formula & case & functional & remark & O 1s BE shift (initial state only) vs. mean O BE of the defect-free film [eV] & initial-state oxygen 1s core-electron binding energy minus that of the same atom without the defect [eV] \\
\hline
InGaZnO4 in a low-density amorphous state at 5.24 g/cm³ & O atom (bonded to 1 In, 2 Ga and 1 Zn; to 2 Ga and 1 Zn without the defect; 3.46 Å from the defect) at interstitial H (charge -1; as a hydroxyl; nearest metals Ga at 2.5 Å, In at 2.8 Å, Zn at 3.1 Å, Ga at 3.2 Å and Zn at 5.4 Å) & DFT (r2SCAN) & not checked against measurements; a learned potential made the glass; it may ionize in a larger cell; metals trap two of the electrons, and in HSE06 such forms are almost never as stable as charge +1; includes a lasting rearrangement of the glass; without the cell's charged background, about 0.2 eV higher per unit of positive charge; with the core hole its sign may differ & 0.48 & 0.72 \\